Computed values

Formula, System, Theory, Remark, Result
am-InGaZnO4, "O atom (bonded to 1 In, 1 Ga and 1 Zn; 2.97 Å from the defect) at an O vacancy holding one H (charge +1; as H on metal; the missing O was bonded to 3 In and 1 Zn; nearest metals Zn at 2.1 Å, In at 2.1 Å, In at 2.6 Å, In at 2.8 Å and Ga at 3.0 Å)", r2SCAN, such values missed their lab check; a learned potential made the glass; the structure isn't a minimum in HSE06, quadrupole coupling C_Q of ¹⁷O 5.16 MHz; field-gradient asymmetry η 0.74
non-crystalline In–Ga–Zn oxide with [In]:[Ga]:[Zn] = 4:2:3, "Zn atom (bonded to 4 O at 1.86 to 2.02 Å), defect-free, quenched sample 2", HSE06 on r2SCAN geometries, such values missed their lab check; a learned potential made the glass, quadrupole coupling C_Q of ⁶⁷Zn -28.7 MHz
"Cl-covered Si(001)-2×1, with one C atom just under the site", "reaction GeH4(g) + Cl* → H* + GeH3Cl(g) (exchange with a surface group; the two bonds swap partners) at a surface Si atom, 2.36 nm² cell", RPBE//r2SCAN+rVV10, not checked against measurements, "adsorption energy before reaction (negative if bound) 0.09 eV; reaction energy (from the separated reactants to the separated products) -0.07 eV; reaction energy (from the separated reactants to the adsorbed products, before desorption) 0.01 eV; desorption energy of the gaseous product -0.08 eV"
amorphous In-Ga oxide (In:Ga = 1:1), "O atom (bonded to 1 In and 2 Ga; to 2 In and 2 Ga without the defect; 2.81 Å from the defect) at an O vacancy holding one H (charge +1; as H on metal; the missing O was bonded to 2 In and 1 Ga; nearest metals Ga at 1.7 Å, In at 2.1 Å, In at 2.8 Å, Ga at 3.1 Å and Ga at 3.2 Å)", LAK on r2SCAN geometries, such values missed their lab check; a learned potential made the glass, quadrupole coupling C_Q of ¹⁷O 4.60 MHz